First-principles data

transition-state theory on RPBE//r2SCAN+rVV10 predicts that the etch step (*O)3Si(OH) + HF(g) + H2O(g) → (*O)2SiF(OH) + *OH + H2O(g) (HF breaking the Si-O back bond, with H2O as the proton's relay) on amorphous SiO2 carrying 2.1 O-bound trimethylsilyl groups and 2.1 OH on each square nanometer (reaction site: Si, initial bonds to O: 1.60, 1.61, 1.62 and 1.65 Å, bond broken: 1.61 Å, cell area: 1.45 nm²) (remark: r2SCAN+rVV10 missed its lab check on barriers; a higher saddle may lie on the way; a lower path may exist; one patch of a glass that a learned potential made; one site of one small amorphous model; the products lie above the transition state) has a log10 of the rate constant in s⁻¹ for reaction from the adsorbed state at 25 °C of -18.8, a log10 of the rate constant in s⁻¹ for reaction from the adsorbed state at 250 °C of -5.0 and a log10 of the rate constant in s⁻¹ for reaction from the adsorbed state at 600 °C of 2.4.